Simulation summary

Crystal	Symmetry	Case	Theory	Remark	ω_max(Γ) [cm⁻¹]
WSn2SSe5	P3m1, #156	-	r2SCAN+rVV10	without LO-TO splitting	337
TaPd2	Immm	-2.25% uniaxial strain along [001]	PET-OMat-S (machine-learned potential)	without LO-TO splitting	207
LaAg5F8	I-4m2, #119	-	PBEsol	without LO-TO splitting	419
Zr2GaN	R-3m, #166	-	HSE06	without LO-TO splitting	530
Rh2Al3	P-3m1, #164	-	PBEsol	without LO-TO splitting	350
CdMnSe2	Pmm2, #25	-	r2SCAN	not the ground state; without LO-TO splitting	231
In8PAs3Sb4	R3m, #160	-	PBEsol	without LO-TO splitting	293
SnGe3	R-3m, #166	+2% uniaxial strain along [11-20]	SevenNet-l3i5 (machine-learned potential)	without LO-TO splitting	222